V_O + H near the interface of a-La₂O₃ on a-SiO₂, 1.6 Å into the amorphous SiO2 from interface 1 by HISS (remark: one site in one model; shallow levels aren't counted; the passivant doesn't stay bonded at the defect; the defect moves or rebonds away from this site; its depth differs with its charge) -> q(EF = E_VBM), a-La₂O₃ 3 e, q(EF = E_CBM), a-La₂O₃ -1 e